With LAK on r2SCAN geometries, we obtain for an O vacancy holding one H (charge 0; with one electron trapped on metals) in amorphous 3:1:2 indium-gallium-zinc oxide (remark: not checked against measurements; a learned potential made the glass; such forms are almost never the stable ones; most sites may ionize in a larger cell) a total In, Ga and H hyperfine broadening of the ESR signal (1σ), average of 7 sites of 393.3 mT, a minimum standard deviation of the full EPR spectrum due to In, Ga and H hyperfine coupling among 7 sites of 65.9 mT, a SD of the complete ESR hyperfine pattern from In, Ga and H (maximum of 7 sites) of 768.5 mT and a 1σ variation in the total rms hyperfine broadening of the ESR spectrum by In, Ga and H nuclei over 7 sites of 325.0 mT.

With RPBE, we obtain for O diffusion along the Σ11 (113)[1-10] symmetric tilt grain boundary in bcc Mo (remark: the same calculation in r2SCAN missed its lab check) a segregation energy from the energetically most favorable site in bulk molybdenum (negative if exothermic) of -2.26 eV.

With r2SCAN-D4//ωB97X-D3(BJ), we obtain for the product complex of the gas-phase ligand exchange Sc(N(CH3)2)3 + AlCl3 → Sc(N(CH3)2)2Cl + Al(N(CH3)2)Cl2 (multiplicity: singlet) (remark: not checked against measurements) an enthalpy relative to the separated reactants at 298 K of -343.8 kJ mol⁻¹.

Calculations on tetragonal MoSi₂(110) ∥ Ti(0001) coincidence interface with S on an Si site (area per solute 0.71 nm², surface cell ratio 4:9, relative rotation 0.1°, residual Ti strain 2.8% / 2.5%) with r²SCAN (remark: not checked against measurements; an idealized interface, with no sites tried inside the Ti; a lower structure may exist; a lower, rearranged form isn't counted) yield a min E_seg vs. substitutional solute in bulk MoSi₂ (E_seg < 0: segregation favored) of -1.64 eV.

With r2SCAN+rVV10, we obtain for the reaction CH3* + H* → CH4(g) (recombinative desorption) at two bonded surface atoms (In-CH3 and As-H) on otherwise uncovered (110) surface of InAs (1.57 nm² surface cell) a zero-point vibrational energy correction to the barrier height of -0.07 eV and a change in the reaction energy on including ZPE, with the products fully separated of 0.05 eV.

With rev-vdW-DF2, we obtain for TMGa/Ag(111) (clean surface) (molecular adsorbate, areal density 0.87 nm⁻²) (remark: the same calculation in r2SCAN+rVV10 missed its lab check) an E_ads (negative for stable adsorption) of -0.53 eV.

With LDA on r2SCAN+rVV10 geometries, we obtain for a shorted MIM capacitor with a wurtzite GaN(0001) layer and SrNbO₃(001) electrodes (SrO termination) (8 cation layers thick, cubic perovskite SrNbO₃ strained to match the film, single domain with abrupt interfaces) (remark: the same calculation in HSE06 missed its lab check; an electrode reconstructed; carriers spilled into the film in r2SCAN+rVV10, so barriers and fields reflect a pinned band edge, not the interface; in GaN, electron barriers came out too high and hole barriers too low) a conduction-band offset from the electrode Fermi level (P away from the interface) of 1.96 eV, an electron Schottky barrier height with polarization pointing toward the interface of -0.56 eV, a hole SBH at the interface on the tail side of the polarization vector of 0.00 eV and a hole barrier Φh at the interface with positive bound polarization charge of 2.51 eV.

Calculations on W–O bond scission in WO₂(OH)-OWO₂OH, a molecular model of WO₃, via acidic hydrolysis with H₃O⁺ in water (no further explicit waters, etchant at 1 mol/L, hydrolysis) with LC-ωPBE-D3(BJ)/SMD//B3LYP-D4 (remark: this method missed its lab check; includes the metal's uptake of water; the metal may hold too few waters; with so few waters the separated reactants lie too high, so the etchant seems too reactive; forms with a further bridge, which can be much lower, were left out) yield a Gibbs energy change ΔG for forming the prereaction complex from the separated reactants at 25 °C of -12.6 kJ mol⁻¹ and a ΔG(separated reactants → product complex) at 25 °C of 22.3 kJ mol⁻¹.

With ωB97X-D3(BJ), we obtain for the homogeneous gas-phase protolytic reaction between SiCl(CH₃)₂(OCH₃) and CH₃OH producing SiCl(CH₃)(OCH₃)₂ and CH₄ a molar reaction entropy ΔrS at T = 298 K and p = 1 bar of -26.6 J/(mol K) and a reaction zero-point energy change ΔE_ZPE of -1.2 kJ mol⁻¹.

Calculations on the Zr–H complex (Zr_Al–Hᵢ) in alpha-Al₂O₃ (charge -2, spin 1, about C3 symmetry, nucleus: Al with 6 O at 1.83 to 2.02 Å, 3.44 Å from the atom with the most spin, mean of 3 alike) with DD-PBE0 on HSE06 geometries yield an e²qQ/h of ²⁷Al of -7.82 MHz and a Voronoi atomic spin population ρ of 0.004 electrons.

Calculations on cleavage of SiH₃CH₃* into SiH₂CH₃* + H* on a CoSi₂(111) slab terminated by Si and pre-covered by 6.3 CH₂CHCH₂ per nm² (surface cell area 1.12 nm²) with optB88-vdW//rev-vdW-DF2 (remark: not checked against measurements; the surface itself rearranges; the layer rearranges into a higher form than its reference, and a lower one may exist; the search may have missed a lower arrangement of the layer) yield a surface reaction energy ΔE, each adsorbate in its own cell of 0.57 eV.

With ωB97M-V//ωB97X-D3(BJ), we obtain for the homogeneous gas-phase protolytic reaction between SiCl₂F₂ and HF producing SiClF₃ and HCl an enthalpy change of the reaction at 298 K of -55.0 kJ mol⁻¹, a Gibbs free energy of reaction at 100 °C and 1 bar of -54.2 kJ mol⁻¹, a Gibbs free energy of reaction at 200 °C and 1 bar of -53.9 kJ mol⁻¹, a Gibbs free energy of reaction at 300 °C and 1 bar of -53.6 kJ mol⁻¹ and a Gibbs free energy of reaction at 400 °C and 1 bar of -53.2 kJ mol⁻¹.

With r2SCAN on HSE06 geometries, we obtain for Re on Si's site in beta-Si3N4 (space group P63/m) (charge +2, spin 1/2, about Cs symmetry) a total spin-up minus spin-down population of the N atoms of 0.28 electrons, a total spin-up minus spin-down population of the Re atoms of 0.64 electrons and a total spin-up minus spin-down population of the Si atoms of 0.07 electrons.

Calculations on the reaction H2O(g) + H* → OH* + H2(g) (exchange with a surface group; the molecule's H atom bonds to the surface group's H atom, and the rest of the molecule stays on the surface) at a surface In atom on H-covered InN(0001) (H on three top atoms in four, 1.30 nm² cell) with r2SCAN+rVV10 yield a d(H–H) at the TS (bond formed) of 0.82 angstrom, a transition-state interatomic distance of the O–H bond broken in the reaction of 1.66 angstrom, a transition-state interatomic distance of the In–H bond broken in the reaction of 2.13 angstrom and a lower limit of the transition-state imaginary frequency of 241 1/cm.

Calculations on chd adsorbed on Ir(111) precovered with 3.1 acac per nm² (1.61 nm² cell, acac: acetylacetonate, chd: 1,3-cyclohexadiene) with optB88-vdW//rev-vdW-DF2 (remark: the same calculation in rev-vdW-DF2 missed its lab check on clean surfaces; the layer has a lower arrangement that the search missed; the search may have missed a lower arrangement of the layer; the clean surface's cell may differ in width; it binds differently on the clean surface) yield a change in adsorbate binding energy from the clean surface (positive = weakened, negative = strengthened) of 1.83 eV.

With GGA-PBEsol, we obtain for the band of the symmetric C-H stretch of CH3 bonded to Al (one mode per cell) at the reacting site after the step AlMe3 → AlMe2* + Me* on Ru(0001) covered by a quarter monolayer of hcp-hollow O in a (2×2) structure (cell area 1.0 nm²) (remark: such values missed their lab check in r2SCAN+rVV10; the product may have lower forms) a vibrational frequency in the harmonic approximation of 2945 1/cm.